DFT results

Formula; Symmetry; Case; Theory; Result
WLuSr2O6; #12; +2.25% shear strain between [100] and [010]; AM05; DOS within ~0.2 eV of EF 0.333 states/eV per atom
La2Pd2PBiO2; P4mm; at 2.5 GPa; r2SCAN+D3(BJ)-ATM; DOS within ~0.2 eV of EF 0.438 states/eV per atom
ZrPt2In; Fm-3m; -; PBEsol; "DOS within ~0.2 eV of EF 0.584 states/eV per atom; mean Fermi velocity ⟨vF⟩ 5.859 10⁵ m/s; isotropic shear modulus μ (Hill approximation) 24.59 GPa; VRH-averaged elastic modulus E 70.59 GPa; c11 190.1 GPa; c12 177.3 GPa"
Ga2PtRh3; #10; -; WC; DOS within ~0.2 eV of EF 0.704 states/eV per atom
Ga2CrS4; #164; -; r2SCAN+rVV10+SOC; "DOS within ~0.2 eV of EF 0.494 states/eV per atom; largest atomic spin magnetic moment 3.629 μB; maximum magnitude of the site-projected orbital moment 0.017 μB"
Pb7Sn3; C2/m; +2% biaxial strain in the (001) plane, other dimensions held; r2SCAN; "DOS within ~0.2 eV of EF 0.494 states/eV per atom; average in-plane stress (tensile positive) 1.922 GPa"
GaRu2Ti3; #123; -; r2SCAN; DOS within ~0.2 eV of EF 0.615 states/eV per atom
ZnCaSi; #194; -; r2SCAN; DOS within ~0.2 eV of EF 0.200 states/eV per atom
Mo2RuCu; Fm-3m; -; r2SCAN+rVV10; "DOS within ~0.2 eV of EF 1.260 states/eV per atom; mean Fermi velocity ⟨vF⟩ 3.160 10⁵ m/s; Drude plasma energy ħω_p averaged over directions 5.636 eV; direction-averaged ρλ 6.460 10⁻¹⁶ Ω m²"
Al2Ag2La; #139; at 1.5 GPa; HSE06; DOS within ~0.2 eV of EF 0.441 states/eV per atom
MoTa3Si2C2; #156; -; r2SCAN+SOC; DOS within ~0.2 eV of EF 0.305 states/eV per atom
Ga3AgBa; #119; on the lattice of BaMgGa3; r2SCAN; DOS within ~0.2 eV of EF 0.395 states/eV per atom
PtMo3GeSi3; #99; -; AM05; DOS within ~0.2 eV of EF 0.723 states/eV per atom
AlCaSr; #129; -; AM05; DOS within ~0.2 eV of EF 1.006 states/eV per atom
In3MgBa2; #8; at 1 GPa; PBEsol; DOS within ~0.2 eV of EF 0.580 states/eV per atom
TaVP2; #44; -; LDA (VWN); "DOS within ~0.2 eV of EF 0.232 states/eV per atom; mean Fermi velocity ⟨vF⟩ 2.609 10⁵ m/s"